Calculated properties

formula & space group & case & theory & result & measured \\
\hline
tetragonal Zr₂NbBi & P4/mmm, no. 123 & - & DFT-r2SCAN & unscreened Drude plasma frequency ħω_p 4.03 eV; smallest principal Drude plasma energy ħω_p 3.74 eV; ħω of the lowest plasmon 12.19 eV; αs (opaque sample) 44 %; luminous transmittance of a 10 nm thick film 19 %; spectral width of the hyperbolic regime 0.00 eV & - \\
monoclinic Ti₃Ni₂Pt & P2/m, no. 10 & - & DFT-r2SCAN & average net Bader charge per Ti atom 1.32 e; average net Bader charge per Ni atom -1.15 e; average net Bader charge per Pt atom -1.66 e & - \\
CaZn5Ga7 & Imm2 & - & DFT-r2SCAN & spectral width of the hyperbolic regime 0.00 eV; mean imaginary part of the interband dielectric function from 800 to 2500 nm 107 & - \\
monoclinic CsAsSe₃ & P2₁, no. 4 & - & DFT-HSE06 & calculated min. direct gap 2.08 eV; calculated E_gap with SO coupling 2.00 eV & - \\
monoclinic CsLi₂(OH)₃ & P2₁/m, no. 11 & - & DFT-r2SCAN & electron DOS effective mass 0.52 m_0; conduction-band effective DOS at 300 K 9.3e+18 cm⁻³; energy difference between the first and second conduction bands 0.72 eV; effective mass of holes 6.7 m_0; hole density-of-states effective mass 8.2 m_0; effective DOS Nv (T = 300 K) 5.9e+20 cm⁻³ & - \\
rhombohedral KNa₂InF₆ & R3, no. 146 & - & DFT-r2SCAN & ΔE_hull 32 meV atom⁻¹; E_coh per atom 4.01 eV atom⁻¹; density 3.39 g/cm³ & - \\
trigonal BiMgRuO₆ & P-31c, no. 163 & - & r2SCAN shifted to the HSE06 gap & calculated onset–gap separation (E_onset − E_gap) 0.15 eV; E_onset (direct absorption, α = 10/μm) 2.13 eV; 589 nm absorption coefficient due to k-conserving transitions 7.6 per μm; ideal solar conversion efficiency of a 0.5 micron thick PV cell without phonon-assisted absorption 22.7 % & - \\
tetragonal SrMg₂Sn₂ & I4/mmm, no. 139 & - & DFT-r2SCAN & nearest-neighbour Sn–Sn distance 2.88 angstrom; dNN(Mg–Sn) 2.90 angstrom; dNN(Sr–Sn) 3.67 angstrom & - \\
orthorhombic Au₂Zn₃Al & Cmcm, no. 63 & - & DFT-r2SCAN & unscreened Drude plasma frequency ħω_p 5.40 eV; smallest principal Drude plasma energy ħω_p 3.99 eV; ħω of the lowest plasmon 12.57 eV; −ε1/ε2 at 633 nm 0.08; αs (opaque sample) 37 %; luminous transmittance of a 10 nm thick film 24 % & - \\
B-site ordered inverse spinel diiron nickel tetraoxide & P4₁22, no. 91 & - & DFT-HSE06 & maximum magnitude of the atomic-sphere moment μ(Fe) 3.99 μB; maximum magnitude of the atomic-sphere moment μ(Ni) 1.67 μB & NiFe2O4 (inverse spinel, Fd-3m): ordered moment = 4.73 μB (for Fe, octahedral B site, neutron diffraction), ordered moment = 2.22 μB (for Ni, neutron diffraction) \\
tetragonal Cs₂PdBrCl₅ & I4mm, no. 107 & - & DFT-HSE06 & calculated min. direct gap 2.16 eV; calculated E_gap with SO coupling 1.92 eV; calculated minimum direct band gap with spin-orbit coupling 2.15 eV & - \\
ScMnSi & P4/nmm & - & DFT-r2SCAN & average net Bader charge per Sc atom 1.50 e; average net Bader charge per Mn atom 0.22 e; average net Bader charge per Si atom -1.72 e & - \\
orthorhombic Mn₅Pd₄Pt & Pmmm, no. 47 & - & DFT-r2SCAN & dNN(Mn–Pt) 2.70 angstrom; dNN(Mn–Pd) 2.71 angstrom & - \\
tetragonal SrRh₂InGe & P4/nmm, no. 129 & - & DFT-r2SCAN & strontium electric field gradient (Vzz) 2.77 ×10²¹ V/m²; ηQ(Sr) 0.00; Sr quadrupolar coupling constant CQ (absolute value) 20.4 MHz; highest ν_NQR(Sr) 3.41 MHz; indium electric field gradient (Vzz) -3.54 ×10²¹ V/m²; ηQ(In) 0.00 & - \\
Ti3Sb & Pm-3m & - & DFT-r2SCAN & abs(m_spin) on Ti (SOC) 0.54 μB & - \\
orthorhombic Mn₅Co & Cmmm, no. 65 & - & DFT-r2SCAN & dNN(Mn–Co) 2.58 angstrom; nearest-neighbour Mn–Mn distance 2.58 angstrom & - \\
monoclinic La₃RuBi & Pm, no. 6 & 99Ru Mössbauer spectrum & r2SCAN+rVV10 & ⟨δ⟩ relative to Ru metal 0.05 mm/s & - \\
LiSr2AtO6 & C2/m & - & DFT-r2SCAN & heat of formation -1.8 eV atom⁻¹ & - \\
Zr4InAsN2 & P-6m2 & - & DFT-r2SCAN & bare plasma frequency ωpl 3.07 eV; rms band velocity at the Fermi level 4.02 ×10⁵ m/s; bulk resistivity × electron mean free path 23.1 ×10⁻¹⁶ Ω m²; smallest principal plasma frequency 2.59 eV; plasma frequency along the direction where it is highest 3.28 eV; ρλ product along the best axis 20.9 ×10⁻¹⁶ Ω m² & - \\
monoclinic Fe₂PdPt₈ & C2/m, no. 12 & - & DFT-r2SCAN & iron electric field gradient (Vzz) -1.44 ×10²¹ V/m²; ηQ(Fe) 0.51; palladium electric field gradient (Vzz) 1.36 ×10²¹ V/m²; ηQ(Pd) 0.54; Pd quadrupolar coupling constant CQ (absolute value) 21.7 MHz; highest ν_NQR(Pd) 6.20 MHz & - \\
cubic V₆PdSb & Pm-3, no. 200 & - & DFT-r2SCAN & fractional change in magnetic moment per fractional change in volume 3.97; bulk modulus of elasticity 135 GPa & - \\
tetragonal Ti₂CuAl & P4/mmm, no. 123 & - & DFT-r2SCAN & g(EF) 0.55 per eV per atom & - \\
tetragonal La₂Ir₃ZnSb₄ & P-4m2, no. 115 & - & DFT-r2SCAN & bare plasma frequency ωpl 3.96 eV; rms band velocity at the Fermi level 5.54 ×10⁵ m/s; bulk resistivity × electron mean free path 18.5 ×10⁻¹⁶ Ω m²; smallest principal plasma frequency 2.54 eV; plasma frequency along the direction where it is highest 4.51 eV; ρλ product along the best axis 14.8 ×10⁻¹⁶ Ω m² & - \\
YCu2 & Imma & - & DFT-r2SCAN & spectral width of the hyperbolic regime 0.00 eV; mean imaginary part of the interband dielectric function from 800 to 2500 nm 48 & - \\